Computed values

crystal	symmetry	system	method	remark	result
Pd₃Te₈	R3̄	neutral palladium on the tellurium site (Pd(Te)) (4-fold site), 33-atom cell	HSE12s	-	density of states within about 0.4 eV of the Fermi level 0.455 states/eV per atom
CaCu₄Zn₂	-	film with its surfaces parallel to the (101) planes, about 8 Å thick (on the ordered crystal's own axes), with Au for the outermost Cu	DFT (LDA)	doubtful	density of states within about 0.2 eV of the Fermi level 0.345 states/eV per atom